## Cl3CsI2Rb4 [Immm]
PET-OMAD-S (machine-learned potential) results
vt (polycrystal): 1.341 km s⁻¹
Debye temperature ΘD from the average sound velocity: 128.6 K

## ε-Fe
HSE06 results
electronic density of states near the Fermi level (within about 0.4 eV): 0.836 states/eV per atom
highest phonon frequency at q = 0 for the cell used in the calculation: 338.9 cm^-1

## Co2CuTa3 [P-3m1]
r2SCAN results
lowest zone-center optical phonon frequency (negative if imaginary): 87.94 cm^-1

## AgLa4LiMg6 [Fmm2]
r2SCAN results
calculated density: 4.127 g/cm³
nearest-neighbor distance averaged over all atoms: 3.137 angstrom
lattice parameter a: 6.719 angstrom
unit-cell parameter b: 10.63 angstrom
lattice parameter c: 18.39 angstrom
average Li-site bond length (11 nearest neighbors): 3.344 angstrom

## CHf3Ta [Pm-3m]
MACE-MPA-0 (machine-learned potential) results
formation energy per atom: -0.22 eV atom⁻¹

## Ag4Ti3 [I4/mmm]
AM05 results
remark: doubtful: it includes the strain energy of another functional's geometry
formation energy per atom: -0.02 eV atom⁻¹

## Hf4PbGe [I422]
r2SCAN+SOC results
formation energy per atom: -0.34 eV atom⁻¹

## Ca2NaO5Ta [Immm]
MACE-MPA-0 (machine-learned potential) results
Voigt–Reuss–Hill shear modulus: 47.18 GPa
isotropic Young's modulus in the Voigt–Reuss–Hill (VRH) scheme: 124.1 GPa
Hill-averaged Poisson ratio: 0.316
longitudinal sound velocity vl (polycrystalline): 6.144 km s⁻¹
vt (polycrystal): 3.189 km s⁻¹
Debye temperature ΘD from the average sound velocity: 436.0 K

## Mg5SeTe4 [I-4m2]
PBEsol+D3(BJ) results
remark: without LO-TO splitting
highest optical phonon frequency at Γ: 308 cm^-1

## LuN2O3Sc3 [Cm]
r2SCAN results
remark: doubtful
directionally averaged hole effective mass (harmonic mean): 3.106 m0

## O12ScWY5 [P1]
PBEsol results
ε(0): 23.5

## Ag3AuLa2Si4 [C222], pressurized to 3 GPa
r2SCAN results
lowest zone-center optical phonon frequency (negative if imaginary): 75.83 cm^-1

## F2NbO8TaZr2 [P2], +1.5% isotropic strain within the (001) plane
PBEsol results
remark: without LO-TO splitting
highest optical phonon frequency at Γ: 895 cm^-1

## CuIrTi [Cmcm]
HSEsol results
calculated band gap: 0.00 eV

## AlHfIrSr [F-43m]
PET-MAD-S 1.6 (machine-learned potential) results
Voigt–Reuss–Hill shear modulus: 23.96 GPa
isotropic Young's modulus in the Voigt–Reuss–Hill (VRH) scheme: 67.29 GPa
elastic stiffness constant C11: 176.5 GPa
elastic stiffness constant C12: 87.46 GPa
elastic stiffness constant C44: 15.41 GPa
Hill-averaged Poisson ratio: 0.404

## 2H-Te2V
HSE03 results
calculated band gap: 0.20 eV

## AgGeIn2Sr [I4mm]
HSE06 results
formation energy per atom: -0.38 eV atom⁻¹

## Sc4HfCd [P4/mmm]
rev-vdW-DF2 results
calculated band gap: 0.00 eV

## OVZr3 [Pm-3m]
HSE06 results
bulk modulus B0: 157 GPa

## Ba2STe [R3m]
PBEsol results
mean atomic volume: 36.6 A^3/atom

## Fe5Ni [P4/mmm], +1.5% strain applied along the [001] axis
HISS results
remark: not the ground state; doubtful: the cells may be in different spin or electronic states, so their differences needn't come from the stated change
magnetic moment: 2.68 μB/atom

## MoPdTi2 [Fm-3m]
PBEsol results
electronic density of states near the Fermi level (within about 0.2 eV): 0.455 states/eV per atom
⟨vF⟩: 3.859 10⁵ m/s
Voigt–Reuss–Hill shear modulus: 81.64 GPa
isotropic Young's modulus in the Voigt–Reuss–Hill (VRH) scheme: 214.1 GPa
elastic stiffness constant C11: 322.2 GPa
elastic stiffness constant C12: 122.8 GPa

## LiNaRb2Se2 [P-4m2], keeping the Cs2NaLiSe2 lattice
WC results
calculated minimum direct band gap: 1.988 eV

## POCl [P4/nmm]
rev-vdW-DF2 results
lowest zone-center optical phonon frequency (negative if imaginary): -336.0 cm^-1

## HfCuGaAl [Pmmm]
PBEsol results
mean atomic volume: 15.5 A^3/atom

## SrSn4SeS4 [Imm2]
PET-OMAD-S (machine-learned potential) results
highest phonon frequency at q = 0 for the cell used in the calculation: 232.7 cm^-1

## CGaMo2 [R3m]
r2SCAN results
300 K lattice-scattering resistivity in the basal plane: 14.27 μΩ-cm
phonon-induced electrical resistivity in the c direction at 300 K: 42.05 μΩ-cm
EPC constant λ: 0.388
mean free path of electrons at 300 K: 6.404 nm

## ZrIr2Ga [I4/mmm], on the lattice of TiIr2Ga
PBEsol results
electronic density of states near the Fermi level (within about 0.2 eV): 0.225 states/eV per atom
⟨vF⟩: 8.660 10⁵ m/s

## Ba2H4Pd [I4/mmm]
PBEsol results
bulk modulus B0: 34 GPa

## Hf2TiS6 [R-3]
HSE06+D3(BJ) results
mean atomic volume: 19.9 A^3/atom

## CuLa2 [Pnnm]
MACE-MPA-0 (machine-learned potential) results
formation energy per atom: 0.06 eV atom⁻¹

## TaTi2N3 [P63mc]
PBEsol+DMFT results
highest long-lived on-site d-electron moment in the paramagnetic (PM) phase: 0.077 μ_B
largest instantaneous d-electron local moment: 1.374 μ_B
QP mass enhancement: 1.104